Simulation summary

formula & space group & system & method & remark & result \\
\hline
NaLi$_{5}$O$_{6}$ & R32, No. 155 & - & DFT-r2SCAN & - & electron effective mass 0.70 m₀ \\
1T-SnS$_{2}$ & - & atomically thin sheet, 3L & r2SCAN+D3(BJ) & - & electron effective mass 0.38 m₀ \\
IrCo$_{2}$Ni & - & (11$\bar{2}$0) surface slab, approx. thickness 8 Å, Ru instead of the outermost Co & DFT-PBEsol & - & WF 4.8 eV \\
K$_{4}$H$_{3}$F & Pm$\bar{3}$m, No. 221 & neutral vacant fluorine site, pure-element reservoirs, 32-atom supercell & DFT-r2SCAN & - & defect formation energy 6.4 eV \\
Zr$_{5}$Al$_{3}$ (101) surface & I4/mcm, No. 140 & slab thickness = 7.2 Å & DFT-r2SCAN & - & surface energy γ 1.8 J/m^2 \\
BaCuMnSe$_{3}$ & Cmcm, No. 63 & - & MACE-MPA-0 (machine-learned potential) & without LO-TO splitting & top zone-centre optical mode 193 cm^-1 \\
Ni4Au2Cu3 & C2/m & - & DFT-r2SCAN & - & total magnetic moment per atom 0.2 μB per atom \\
Mg2VO3 & C2/m & neutral Mg-on-V antisite, 48-atom cell & mTASK & doubtful: the run may have ended in a false, metastable or unconverged electronic or spin state & total magnetic moment per cell 1 μB \\
PtAg$_{2}$ (100) surface & P2/m, No. 10 & slab thickness = 13.9 Å & EAM (force field) & - & surface energy γ 1.1 J/m^2 \\
CaIn$_{3}$Bi$_{2}$ & C2/c, No. 15 & - & DFT-PBEsol & - & bulk modulus B 40 GPa \\
YSnSe$_{2}$O & Cmme, No. 67 & substitutional gadolinium on the yttrium site, 1 out of 6 & rVV10 & - & lattice parameter along the a axis 5.535 Å; unit cell dimension b 5.575 Å; unit cell dimension c 15.15 Å; mean dopant-site bond length (CN = 4) 2.303 Å; volume change per atom 0.201 % \\
PdZrSb$_{2}$ & P4/nmm, No. 129 & - & PET-OMAD-S (machine-learned potential) & without LO-TO splitting & top zone-centre optical mode 184 cm^-1 \\
Sr3AgIn & Cmcm & (001) surface, 5.6 Å film & r2SCAN+D3(BJ)-ATM & - & surface energy γ 0.6 J/m^2 \\
NbPt2 & I4/mmm & - & MACE-MPA-0 (machine-learned potential) & - & elastic stiffness constant C$_{44}$ 92.91 GPa; VRH Poisson's ratio 0.409 \\
LiRh$_{4}$ZnGa$_{2}$ & P4/mmm, No. 123 & - & DFT-PBEsol & - & density of states within about 0.4 eV of the Fermi energy 0.540 states/eV per atom \\
Ti$_{3}$C$_{2}$Si & P6$_{3}$/mmc, No. 194 & substitutional magnesium on the silicon site, 1 out of 8 & DFT-r2SCAN & - & ΔE$_{sub}$ 1.4 eV \\